## amorphous Si61Ta18Al16Ti5 oxide
r²SCAN results
remark: a learned potential made the glass
formation energy per atom (ΔEf): -2.955 eV/atom